We ran DFT (PBEsol) on a neutral H interstitial in GaBP2 [P-4m2] (32-atom cell, from the pure elements) and found that its formation energy is 1.3 eV.

We ran MACE-MPA-0 (machine-learned potential) on a neutral Si vacancy (next to 2 C) in GeSiC [Cm] (36-atom cell, from the pure elements) (remark: doubtful: it relaxed to a cell whose proportions differ from the given one's by over 8%) and found that its formation energy is 1.7 eV.

We ran DFT (PBEsol) on neutral Rh_{i} in Ir2Mg3RhSn3 [P-62m, hexagonal] (27-atom cell, from the pure elements) and found that its formation energy is 1.8 eV.

When neutral v_{Te} (next to 2 Cd and 2 Mg) in ordered Mg0.25Cd0.5Hg0.25Te [Amm2, orthorhombic] (32-atom cell, from the pure elements) is calculated with optB86b-vdW (remark: doubtful: it includes the strain energy of another functional's geometry), the formation energy is 2.7 eV.

We ran DFT (PBEsol) on neutral Se_{Te} (site 5 of 6) in SeTe6Zn7 [R3m, rhombohedral] (42-atom cell, from the pure elements) and found that its formation energy is -0.4 eV.

When neutral v_{Hf} (site 1 of 3) in CHf3N5Zr3 [P3m1, trigonal] (36-atom cell, from the pure elements) is calculated with hybrid DFT (HSE06) (remark: doubtful: it includes the strain energy of another functional's geometry), the formation energy is 3.0 eV.

We ran DFT (PBEsol) on neutral v_{Bi} in half-Heusler yttrium palladium bismuthide (24-atom cell, from the pure elements) and found that its formation energy is 3.8 eV.

We ran DFT (PBEsol) on neutral v_{N} (site 1 of 3) in Hf5N5Zr [C2/m, monoclinic] (33-atom cell, from the pure elements) and found that its formation energy is 3.6 eV.

When neutral v_{La} (next to 3 S and 3 Se) in GeLa8S3Se4 [R-3m, rhombohedral] (32-atom cell, from the pure elements) is calculated with DFT (r2SCAN), the formation energy is 2.3 eV.

When neutral Sr_{La} in La4O2Sn3Sr2 [I4/mmm, tetragonal] (33-atom cell, from the pure elements) is calculated with DFT (r2SCAN), the formation energy is 0.6 eV.

We ran DFT (LDA) on neutral Ge_{i} in CGe5 [P-3m1, trigonal] (36-atom cell, Ge-rich) (remark: doubtful: it includes the strain energy of another functional's geometry) and found that its formation energy is 0.5 eV.

We ran BEEF-vdW on neutral Ga_{i} in Co2GaHf [P63/mmc, hexagonal] (32-atom cell, from the pure elements) (remark: doubtful: it includes the strain energy of another functional's geometry) and found that its formation energy is 0.1 eV.

When neutral Mg_{Ag} in AgMgSn [F-43m, cubic] (24-atom cell, from the pure elements) is calculated with SevenNet-l3i5 (machine-learned potential), the formation energy is 0.4 eV.

When neutral O_{i} in IrMgO4 [P21/c, monoclinic] (24-atom cell, from the pure elements) is calculated with SevenNet-l3i5 (machine-learned potential), the formation energy is 1.7 eV.

When neutral Te_{i} in ordered BeZnS1.6Te0.4 [Cm, monoclinic] (40-atom cell, from the pure elements) is calculated with PET-OMAD-S (machine-learned potential), the formation energy is 4.1 eV.

When a neutral In-on-Ga antisite (site 1 of 3) in InGa5P6 [R3] (24-atom cell, from the pure elements) is calculated with PET-OMAD-S (machine-learned potential), the formation energy is 0.5 eV.

We ran optB88-vdW on neutral Cu_{Ti} (next to 4 Cu and 8 Ti) in CuTi3 [P4/mmm, tetragonal] (32-atom cell, Cu-rich) (remark: doubtful: it includes the strain energy of another functional's geometry) and found that its formation energy is 0.3 eV.

We ran r²SCAN+SOC on neutral v_{Zn} (site 3 of 3) in Au4ScZn3 [P4/mmm, tetragonal] (32-atom cell, from the pure elements) and found that its formation energy is 0.6 eV.

We ran hybrid DFT (HSE06) on neutral Ga_{As} (site 1 of 6) in As6GaIn6P [R3m, rhombohedral] (42-atom cell, from the pure elements) (remark: doubtful: it includes the strain energy of another functional's geometry) and found that its formation energy is 2.4 eV.

When neutral Ti_{Mo} (next to 8 Mo) in Mo5Ti2V [I4/mmm, tetragonal] (32-atom cell, from the pure elements) is calculated with DFT (r2SCAN), the formation energy is 0.3 eV.

When a neutral Cr vacancy in WCr2BiO8 [Cmmm] (24-atom cell, from the pure elements) is calculated with DFT (r2SCAN) (remark: doubtful: it includes the strain energy of another functional's geometry), the formation energy is 7.5 eV.

When neutral Se_{S} (site 2 of 5) in Pb5S5Se2Sn2 [Cm, monoclinic] (42-atom cell, from the pure elements) is calculated with MS2 (remark: doubtful: it includes the strain energy of another functional's geometry), the formation energy is 0.0 eV.

We ran r²SCAN+rVV10 on neutral Mo_{i} in Mo3NbS2Se6 [P3m1, trigonal] (36-atom cell, from the pure elements) and found that its formation energy is 1.3 eV.

We ran MACE-MPA-0 (machine-learned potential) on a neutral O vacancy in BaAlBO3F2 [P63/m] (48-atom cell, from the pure elements) and found that its formation energy is 6.3 eV.